Calculated properties

Within r2SCAN+rVV10, NH4In4IBr4 in P-4 is found to have a formation enthalpy of -0.62 eV/atom.
Within HSE06, Cu2BeSiS4 in I-4 (temperature: 300) is found to have a lattice thermal conductivity (LTC) along the highest-LTC direction, HSE06-BTE, 300 K of 7.04 W m-1 K-1, an isotropic average of κl at 300 K in the absence of isotopic disorder (HSE06 Boltzmann transport calculation) of 6.82 W m-1 K-1, a relative weight of the four-phonon channel in the scattering of phonons that carry heat, from HSE06-based Boltzmann transport at 300 K of 12.4 %, a thermal-conductivity-weighted median phonon mean free path at 300 K from HSE06 BTE calculations of 212.0 nm, a BTE-calculated a-axis lattice thermal conductivity κL at T = 300 K at the HSE06 level of 6.66 W m-1 K-1 and a lattice thermal conductivity along the b axis at 300 K from the Boltzmann transport equation with HSE06 of 6.66 W m-1 K-1.
LiZr3N4 in Pm-3m was studied in r²SCAN, where its resistivity ρ at 300 K equals 20.6 uOhm cm.
Ba2CaSb2 in Pnma was studied in r2SCAN+rVV10, where its bulk elastic modulus equals 27 GPa.